Simulation summary

With hybrid DFT (HSE06), we obtain for Bi substituting for Sn in RbCrSnSe4 (space group Pm) (1 in 4) a calculated widest gap near the Fermi level of 0.682 eV, a calculated gap between filled and empty levels of 0.538 eV, a net spin moment of the cell of 11 μB and a largest spin moment on one atom of 3.153 μB.
With CAM-B3LYP, we obtain for $\mathrm{Sb_{Zn}}$ (next to 4 S) in Zn$_3$S$_2$Se (space group P31m, #157) (Sb doping level: 16.7%) (remark: doubtful: the cells may differ in a second way, such as a distortion that only some of them made, so their differences needn't come from the stated change) a calculated widest gap near the Fermi level of 1.056 eV.
With HISS, we obtain for $\mathrm{V_{As}}$[0] (site 3 of 4) in a sheet of silicon diarsenide (48 atoms/cell) an electron affinity of 5.04 eV.
With DFT (r2SCAN), we obtain for the (110) Pd$_3$CuIn$_2$ surface (space group P4/mmm, #123) (film 4.6 angstroms in thickness) a surface energy of 0.98 J/m2.
Calculations on the (11-20) AgAuPdSn surface (space group P3m1, #156) (film 7.7 angstroms in thickness) with DFT (r2SCAN) yield a work function of 4.39 eV.
Calculations on the (11-20) SrCaNiZn surface (space group R3m, #160) (film 6.3 angstroms in thickness) with DFT (PBEsol) yield a work function of 3.06 eV.
Calculations on the (10-10) AuAg$_2$In surface (space group P-3m1, #164) (film 13.1 angstroms in thickness) with DFT (PBEsol) (remark: doubtful) yield a density of states within about 0.2 eV of the Fermi level of 0.310 states/eV per atom.
With hybrid DFT (HSE06), we obtain for the (11-20) KCrSeTe surface (space group R3m, #160) (film 5.9 angstroms in thickness) a largest spin moment on one atom of 3.586 μB.
With PET-OMat-S (machine-learned potential), we obtain for Ni$_4$CuRhAl$_8$ (space group Cmmm, #65) a volume of 13.9 Å³/atom.
Calculations on $\mathrm{Al_{As}}$ in ScPd$_5$As (space group P4/mmm, #123) (substituted fraction x = 1/4) with DFT (r2SCAN) yield a substitution energy of -0.81 eV.
Calculations on Sr2Au2Al (space group Fdd2) with DFT (LDA) yield a density of states within about 0.2 eV of the Fermi level of 0.630 states/eV per atom.
Calculations on the (10-10) TiMoN$_2$ surface (space group P-3m1, #164) (film 7.4 angstroms in thickness) with DFT (r2SCAN) yield a surface energy of 2.18 J/m2.